Calculated properties

[PBEsol] MgCoNi2C [#123], neutral Ni vacancy, 30-atom cell: mean outward NN displacement Δr around the defect = -0.106 Å, maximum host-atom displacement Δr_max = 0.214 Å
[PBEsol] SrCrNiP2 [#119], neutral Cr vacancy, 25-atom cell: mean outward NN displacement Δr around the defect = -0.070 Å, maximum host-atom displacement Δr_max = 0.103 Å
[r2SCAN] ScHfMo4 [#216], neutral Hf on the Sc site, 24-atom cell: mean outward NN displacement Δr around the defect = -0.004 Å, maximum host-atom displacement Δr_max = 0.005 Å
[r2SCAN] Ca2Au3InAl4 [#115], neutral In on the Ca site, 30-atom cell: mean outward NN displacement Δr around the defect = 0.007 Å, maximum host-atom displacement Δr_max = 0.078 Å
[HSE06] YTaO4 [Pmn21], neutral O vacancy (3-fold site), 24-atom cell: mean outward NN displacement Δr around the defect = 0.032 Å, maximum host-atom displacement Δr_max = 0.112 Å
[r2SCAN] CrSnO2 [#166], neutral O vacancy, 28-atom cell: mean outward NN displacement Δr around the defect = 0.015 Å, maximum host-atom displacement Δr_max = 0.723 Å
[r2SCAN] PbCdSn2Te4 [#10], neutral Pb vacancy, 32-atom cell: mean outward NN displacement Δr around the defect = -0.013 Å, maximum host-atom displacement Δr_max = 0.172 Å
[r2SCAN] In5GaP6 [C2], neutral In-on-P antisite (site 1 of 3), 36-atom cell: mean outward NN displacement Δr around the defect = 0.164 Å, maximum host-atom displacement Δr_max = 0.258 Å
[r2SCAN] Ga4Al2PAs5 [#1], neutral P on the Al site (site 1 of 2), 24-atom cell: mean outward NN displacement Δr around the defect = 0.010 Å, maximum host-atom displacement Δr_max = 0.089 Å
[r2SCAN+D3(BJ)] VTe2H [#160], neutral H vacancy, 28-atom cell: mean outward NN displacement Δr around the defect = 0.154 Å, maximum host-atom displacement Δr_max = 0.154 Å
[r2SCAN] Ti3CAsN [P-3m1], neutral C vacancy, 48-atom cell: mean outward NN displacement Δr around the defect = 0.077 Å, maximum host-atom displacement Δr_max = 0.086 Å
[r2SCAN] Y3Pd4Ga4 [#12], neutral Ga on the Pd site (9-fold site), 33-atom cell: mean outward NN displacement Δr around the defect = 0.019 Å, maximum host-atom displacement Δr_max = 0.101 Å
[r2SCAN] SrAg3Ga [#107], neutral Ga vacancy, 25-atom cell: mean outward NN displacement Δr around the defect = -0.565 Å, maximum host-atom displacement Δr_max = 1.048 Å
[r2SCAN] La2Pd3Zn4Al [#115], neutral Pd on the Zn site (site 2 of 3), 30-atom cell: mean outward NN displacement Δr around the defect = 0.011 Å, maximum host-atom displacement Δr_max = 0.216 Å
[r2SCAN] CrRhPtPd [#6], neutral Pd vacancy, 32-atom cell: mean outward NN displacement Δr around the defect = -0.033 Å, maximum host-atom displacement Δr_max = 0.074 Å
[r2SCAN] Nb7Pt [#166], neutral Nb vacancy (site 3 of 3), 32-atom cell: mean outward NN displacement Δr around the defect = -0.070 Å, maximum host-atom displacement Δr_max = 0.125 Å
[r2SCAN] CoNi7Ge4 [#6], neutral Ni vacancy (site 3 of 7), 24-atom cell: mean outward NN displacement Δr around the defect = -0.036 Å, maximum host-atom displacement Δr_max = 0.207 Å
[r2SCAN] In5Al2N2P5 [#44], neutral In on the Al site (next to 4 P), 28-atom cell: mean outward NN displacement Δr around the defect = 0.141 Å, maximum host-atom displacement Δr_max = 0.148 Å
[r2SCAN] KLaFe2O6 [#123], neutral K on the La site, 40-atom cell: mean outward NN displacement Δr around the defect = 0.082 Å, maximum host-atom displacement Δr_max = 0.089 Å
[PBEsol] Gd2SCl4 [C2/c], neutral Cl-on-S antisite, 28-atom cell: mean outward NN displacement Δr around the defect = 0.092 Å, maximum host-atom displacement Δr_max = 0.111 Å
[PBEsol] Fe2RhNi9 [#123], neutral Rh vacancy, 48-atom cell: mean outward NN displacement Δr around the defect = -0.051 Å, maximum host-atom displacement Δr_max = 0.064 Å
[r2SCAN] Co2Ni3Cu [#164], neutral Cu vacancy, 36-atom cell: mean outward NN displacement Δr around the defect = -0.040 Å, maximum host-atom displacement Δr_max = 0.044 Å
[r2SCAN] Ag2Cu7 [P-31m], neutral Cu vacancy (next to 6 Ag and 6 Cu), 27-atom cell: mean outward NN displacement Δr around the defect = -0.009 Å, maximum host-atom displacement Δr_max = 0.028 Å
[r2SCAN] Sc2ZnO4 [#160], neutral Zn on the Sc site (4-fold site), 28-atom cell: mean outward NN displacement Δr around the defect = 0.006 Å, maximum host-atom displacement Δr_max = 0.041 Å